HSE06 gives Hf2TaRu (P4/mmm) a N(E) within ~0.2 eV of EF of 0.718 states/eV per atom and a mean carrier speed at the Fermi energy of 5.013 10⁵ m/s.
r2SCAN predicts that Ca2Cu2PAs(11-20) (P-6m2) (4.1 Å thin film) has a calculated Eg of 1.09 eV.
evGW0@PBEsol predicts that Cu replacing Li (CuLi) in ferroelectric LN (R3c) (x_Cu = 7.14%) has a calculated widest gap in the density of states around EF of 3.596 eV and a calculated HOMO-LUMO gap of 3.596 eV. Experimentally, undoped LiNbO3 (R3c) has a band gap of 4.0 eV (approximate).
r2SCAN+rVV10 gives a neutral Al vacancy defect (VAl) (site 4 of 5) in Ti3CoAl8 (P2/m) (24-atom supercell, referenced to the pure elements) a formation enthalpy of 2.74 eV.